When atomic O adsorbed on Mo(110) precovered with 1.7 PhEt per nm² (1.75 nm² cell, PhEt: ethylbenzene) is calculated with RPBE//rev-vdW-DF2 (remark: the same calculation in rev-vdW-DF2 missed its lab check on clean surfaces; the search may have missed a lower arrangement of the layer), the E_f (vs. H2O(g), H2(g)) is -1.43 eV. We ran HSE06 on r2SCAN geometries on a Ga atom (bonded to 4 O; to 5 O without the defect; 3.21 Å from the defect) at interstitial H (charge -1; as a hydroxyl; nearest metals Ga at 2.6 Å, Zn at 2.6 Å, Ga at 2.7 Å, Zn at 2.7 Å and In at 3.0 Å) in amorphous InGaZnO4 (cooled at 270 K/ps) (remark: such values missed their lab check; a learned potential made the glass; it may ionize in a larger cell; metals trap two of the electrons, and in HSE06 such forms are almost never as stable as charge +1; includes a lasting rearrangement of the glass) and found that its gallium-71 quadrupolar coupling C_Q is 24.8 MHz. When Cu at the Ti position in anatase (TiO2) (charge 0, spin 3/2, about C2v symmetry, nucleus: Ti with 6 O at 1.81 to 2.10 Å, 3.15 Å from the atom with the most spin, mean of 2 alike) is calculated with DFT-HSE06 (remark: not checked against measurements; a lower, rearranged state exists), the ⁴⁷Ti quadrupolar coupling constant is 18.7 MHz and the EFG asymmetry parameter η is 0.25. We ran ωB97M-V//ωB97X-D3(BJ) on the SiCl3 + NH2 dissociation channel of the isolated SiCl3(NH2) molecule (remark: not checked against measurements) and found that its BDE(0 K) is 4.74 eV. We ran DFT-r2SCAN on Si substituting for Al at the (101)[010] symmetric tilt grain boundary in θ-CuAl2 (substituting on the most compressed Al site, one solute atom per 0.92 nm²) (remark: not checked against measurements; a lower structure of the clean boundary exists) and found that its bulk-to-segregation-site energy difference for the solute, substitutional in bulk CuAl2 as reference (negative = exothermic segregation) is -0.04 eV. When the reaction O-[C4H12NSi]* + Mo(NtBu)2(NMe2)2 → O-Mo(NtBu)2(NMe2)* + [C4H12NSi]NMe2 (Mo(NtBu)2(NMe2)2 = bis(tert-butylimido)bis(dimethylamido)molybdenum) at a full inhibitor layer of bis(dimethylamino)dimethylsilane (bound by SiMe2(NMe2)2 + H* → SiC4H12N* + C2H7N; 1.8 per nm²) on a-Al2O3 (7.2 OH/nm²) (1.11 nm² cell) is calculated with rev-vdW-DF2//r2SCAN+rVV10 (remark: not checked against measurements; a higher saddle may lie on the way; an unconfirmed saddle; crowded by its periodic images; one patch of a glass that a learned potential made; the slab has a lower form), the barrier height measured from the adsorbed state is 3.47 eV. We ran HSE06 (relaxed in HSE06) on N on O's site in amorphous In-Ga oxide (In:Ga = 1:5) (at an O site originally bonded to Ga at 1.89 Å, Ga at 1.93 Å, Ga at 2.06 Å, Ga at 2.28 Å) (remark: a learned potential made the glass; not checked against measurements, and a related check on crystals missed; the RPA puts such levels lower in energy; one site in one model; includes a lasting rearrangement of the glass) and found that its transition level (+1/-1) below Ec is 1.45 eV. We ran r2SCAN+rVV10 on the reaction N-[C2H6ClSi]* + MoCl5 → N-MoCl4* + [C2H6ClSi]Cl at a full inhibitor layer of dichlorodimethylsilane (bound by SiMe2Cl2 + H* → SiC2H6Cl* + HCl; 2.6 per nm²) on amorphous Si3N4 with 4.3 NH2 and 4.3 NH per 100 Å² of surface (1.16 nm² cell) (remark: not checked against measurements; from a constrained structure, not a true saddle; its edge-sharing tetrahedra may be unusually reactive; its electronic state is in doubt; one patch of a glass that a learned potential made; the slab has a lower form) and found that its barrier height measured from the adsorbed state is 3.63 eV. We ran DFT-PBEsol on layered hexagonal GaN alloyed with Gd (50% of the cation sublattice), flat layers imposed (stress-free, one quasi-random Ga24Gd24N48 cell) (remark: not checked against measurements) and found that its ΔE relative to wurtzite is 153.0 meV per formula unit. We ran DFT-r2SCAN on the recoil ejection of CH from the surface of 4H-SiC(000-1), with one H on each top C atom (kick along the outward normal to the group CH as a whole, which has 3 C-Si bonds to the surface and whose C lies 1.10 Å below the highest atom, 0.98 nm² cell at 0 K) (remark: not checked against measurements) and found that its single-point removal energy of neutral CH with no geometry optimization is 10.53 eV. When bis(ethylcyclopentadienyl)ruthenium adsorbed on a full inhibitor layer of 1,2,4-triazole (bound by triazole + OH* → C2H2N3* + H2O; 3.4 per nm²), less one molecule per cell, on a-SiO2 (4.1 OH/nm²) (1.45 nm² cell, gas at 10 Pa) is calculated with transition-state theory on ωB97M-V//r2SCAN+rVV10 (remark: not checked against measurements; one patch of a glass that a learned potential made; the slab has a lower form; with estimated vibrations), the log10 θ_mol,eq (fractional, non-reactive) at 250 °C is -5.8. We ran transition-state theory on optB88-vdW//r2SCAN+rVV10 on the reaction Ru(chd)(CO)3 → C9H7O3Ru* + H* (by C-H scission; Ru(chd)(CO)3 = tricarbonyl(1,3-cyclohexadiene)ruthenium) on Cu2O(100) with 5.6 bridging OH/nm² (model of native copper oxide) (1.43 nm² cell, gas at 10 Pa) (remark: r2SCAN+rVV10 missed its lab check on sticking probabilities; a by-product's leaving isn't counted; a lower path may exist; the product can fall back, so it assumes a further step that takes 1 s; with estimated vibrations) and found that its log₁₀ of the net reaction rate per surface site (s⁻¹) at 150 °C, side reactions ignored is -15.9, its log₁₀ of the net reaction rate per surface site (s⁻¹) at 250 °C, side reactions ignored is -13.3, its log₁₀ of the net reaction rate per surface site (s⁻¹) at 350 °C, side reactions ignored is -13.1 and its log₁₀ of the net reaction rate per surface site (s⁻¹) at 450 °C, side reactions ignored is -13.3. When the gas-phase reaction TaI5 → TaI4 + I is calculated with a collision-limit estimate on PBE0-D3(BJ) with Lindemann falloff (remark: not checked against measurements), the log10(k_max / s⁻¹) at 300 °C in 100 Pa N2, with k_max an upper bound on the rate constant is -0.6. When the reaction SiI3N(C(CH3)(NCH(CH3)2))(CH(CH3)2)* → SiI2N(C(CH3)(NCH(CH3)2))(CH(CH3)2)* + I* on Ni-terminated δ-Ni2Si(100) (axes b < a < c) is calculated with harmonic transition-state theory on rev-vdW-DF2 (remark: this method missed its lab check on barriers; a lower, chelated state may have been missed; further bonds break past the saddle), the log10 kf(200 °C) in s⁻¹ is 11.9, the log10 kf(300 °C) in s⁻¹ is 12.0 and the log10 kf(400 °C) in s⁻¹ is 12.1. When a free pair of neutral sodium and chlorine atoms (lowest electronic state found, classical scattering by the repulsive part of the potential, by centre-of-mass energy) is calculated with scalar-relativistic Hartree-Fock (remark: not checked against measurements), the MTCS at 100 eV is 2.64 Å², the MTCS at 300 eV is 1.40 Å², the MTCS at 1000 eV is 0.650 Å² and the MTCS at 3000 eV is 0.257 Å². When a C atom (bonded to H and 2 C, and to Rh of the surface; C-C 1.44 to 1.46 Å, C-surface Rh 2.20 Å) of intact adsorbed Ru(EtCp)2 on bare Rh(111) (coverage 1.01 per nm²) is calculated with r2SCAN ΔSCF on r2SCAN+rVV10 geometries (remark: not checked against measurements; partly dissociated, with a bond stretched by over 18%), the C 1s BE shift from Ru(EtCp)2 vapor (reference atom: C bonded to H, 2 C and Ru, with heavy neighbors at 1.43, 1.43 and 2.18 Å), with the work function of the surface before adsorption added is -0.73 eV, the initial-state part of the C 1s shift (relative to C bonded to H, 2 C and Ru in gaseous Ru(EtCp)2, 1.43, 1.43 and 2.18 Å from its heavy neighbours, after adding the adsorbate-free surface's work function) is 1.84 eV and the final-state (screening) part of the C 1s shift (relative to C bonded to H, 2 C and Ru in gaseous Ru(EtCp)2, 1.43, 1.43 and 2.18 Å from its heavy neighbours, after adding the adsorbate-free surface's work function) is -2.57 eV. When an O atom (in CO; bonded to C) of the adsorbed product of the step Ru(dmbd)(CO)3 → Ru(dmbd)(CO)2* + CO* (dmbd = 2,3-dimethylbutadiene) on Ru(0001), with a quarter layer of O in hcp hollows (2×2) (coverage 0.99 per nm²) is calculated with r2SCAN ΔSCF on r2SCAN+rVV10 geometries (remark: its lab check passed, but had no case like this; the product may have lower forms), the O 1s BE (vs. EF, one-point calibration to experiment) is 531.93 eV. When B2 MgAu (Pm-3m, no. 221) is calculated with PBEsol + Boltzmann transport with electron-phonon scattering (remark: the same calculation in r2SCAN missed its lab check), the ρph(295 K) is 5.58 μΩ-cm and the electron mean free path λ at 295 K, from the ρλ product and the phonon-limited resistivity is 15.6 nm. We ran r2SCAN+rVV10 on the band of the bend of OH bonded to two Sn (the higher in wavenumber of 2 such; 6 modes per cell) on hydroxylated rutile SnO2(110), with 4.7 terminal OH and 4.7 bridging OH per nm² (1.3 nm² cell) (remark: such values missed their lab check in r2SCAN+rVV10) and found that its intensity-weighted average harmonic wavenumber is 1186 cm⁻¹ and its harmonic wavenumber ν̃ of the deuterated analogue (D instead of H) is 860 cm⁻¹. When the reaction HfCp(NMe2)3 → C11H22HfN3* + H* (by C-H scission; HfCp(NMe2)3 = (cyclopentadienyl)tris(dimethylamido)hafnium) at a full inhibitor layer of butanoic acid (bound by nPrCOOH → C4H7O* + O* + ½ H2; 4.0 per nm²) on pristine W(110) (1.48 nm² cell, gas at 10 Pa) is calculated with transition-state theory on optB88-vdW//r2SCAN+rVV10 (remark: not checked against measurements; a product has no bond to the surface, and might desorb; with estimated vibrations), the decadic logarithm of the reverse reaction rate constant, k in s⁻¹, at 250 °C is 8.8. When a free pair of neutral argon and tin atoms (lowest electronic state found, positive if the Sn end is positive) is calculated with scalar-relativistic r2SCAN, the electric dipole moment μ(r = 0.25 Å) is 2.64 D, the electric dipole moment μ(r = 0.3 Å) is 2.96 D, the electric dipole moment μ(r = 0.35 Å) is -3.88 D, the electric dipole moment μ(r = 0.4 Å) is -4.21 D, the electric dipole moment μ(r = 0.45 Å) is -3.27 D and the electric dipole moment μ(r = 0.5 Å) is -3.61 D. We ran HSE06 on r2SCAN+rVV10 geometries on Sc- and Nb-codoped o-HfO2 (Pca2₁), Sc at 12.5% and Nb at 12.5% of the cation sublattice (stress-free, one quasi-random Hf24Sc4Nb4O64 cell, uniform polarization reversal with the polar and spacer layers swapping roles) and found that its calculated bandgap (at the transition state) is 4.94 eV. When a freestanding HfO2 membrane with (100) faces and 6 cation layers, derived from the antipolar orthorhombic Pbca polymorph (indexed on a 10.0 × 5.2 × 5.0 Å cell, at -3% biaxial strain, bare) is calculated with r2SCAN+rVV10 (remark: not checked against measurements; it may have no barrier to the lower form; only metastable), the ⟨q_Bader⟩ of cations in cation layer 1 (surface layer = 1, average of both faces) is 2.58 e, the ⟨q_Bader⟩ of cations in cation layer 2 (surface layer = 1, average of both faces) is 2.64 e and the ⟨q_Bader⟩ of cations in cation layer 3 (surface layer = 1, average of both faces) is 2.65 e. When a C atom (in C2H4O; bonded to 3 H and C) of reacted MeCHO (inserted into a surface Si-Si bond) on Si(100)-(2×1) with every dimer capped by one OH and one H, the OH groups aligned on one side of the row (coverage 0.85 per nm²) is calculated with r2SCAN on r2SCAN+rVV10 geometries (remark: other products may be lower), the Bader effective charge of carbon in the ground state is -0.01 e, the q_Bader(C) with the core hole (hole charge included) is -1.10 e and the gain in QTAIM electron population of the adsorbate due to the core hole (exaggerates the charge transfer) is 0.22.